DFT results

product complex of the gas-phase ligand exchange Nb((CH3)3CN)(N(CH3)2)3 + Al(CH3)2Cl → Nb((CH3)3CN)(N(CH3)2)2Cl + Al(N(CH3)2)(CH3)2, singlet state
functional: PBE0-D3(BJ)//ωB97X-D3(BJ)
remark: not checked against measurements
enthalpy at 298 K relative to the separated reactants: -194.2 kJ/mol